Task: estimate the PBEsol on r2SCAN+rVV10 geometries result for a freestanding (101)-oriented HfO2 thin film 8 cation layers thick, cut from the ferroelectric orthorhombic Pca2_1 phase (polar axis along c, 1 HCl adsorbed on each surface per 36 Å² cell) (remark: not checked against measurements; includes the effect of the field from its faces' net charge; the bare film is only metastable; it may have no barrier to the lower form; only metastable).
Answer: energy change from the bare film (per HCl taken up, negative if favorable) -2.625 eV

Q: What does r2SCAN on r2SCAN+rVV10 geometries give for a freestanding (010)-oriented Hf0.5Zr0.5O2 thin film 6 cation layers thick, cut from the ferroelectric orthorhombic Pca2_1 phase (polar axis: c, ordering: alternate Hf and Zr planes, adsorbate loading per face: 1 NH3 per 27 Å²) (remark: not checked against measurements; the bare film is only metastable)?
A: The energy change from the bare film (per NH3 taken up, negative if favorable) is -1.523 eV.